| crystal | system | theory | remark | activation energy from the adsorbed reactant [eV] |
|---|---|---|---|---|
| the reaction Mo(OH)Cl4* → MoOCl4* + H* on Mo(110) | - | RPBE//rev-vdW-DF2 | further bonds break past the saddle | 0.85 |
| the reaction HCOOH* → CHOH* + O* on Ru(0001) precovered with 1.3 PhEt per nm² | 1.59 nm² cell, PhEt: ethylbenzene | rev-vdW-DF2 | this method missed its lab check on clean surfaces' barriers | 0.49 |
| dissociation of adsorbed Ir(cyclo[C(CH2)CHCHCHCH]) into Ir* and cyclo[C(CH2)CHCHCHCH]* on Ir(211) | - | r²SCAN+rVV10//rev-vdW-DF2 | the same calculation in rev-vdW-DF2 missed its lab check | 1.15 |